Computed values

Crystal & Case & Method & Remark & Transition-state energy relative to the adsorbed reactant [eV] & Coverage-induced shift of the transition-state energy from its clean-surface value, both relative to the gas phase [eV] \\
\hline
reaction Ru(cymene)(chd)* → Ru(cyclo[C(C(CH3)2)CHCHC(CH3)CHCH])(chd)* + H* on Ru(0001) precovered with 10.1 H per nm² & 1.59 nm² cell, chd: 1,3-cyclohexadiene, cymene: p-cymene & rev-vdW-DF2 & this method missed its lab check on clean surfaces' barriers; the search may have missed a lower arrangement of the layer & 0.32 & 0.49 \\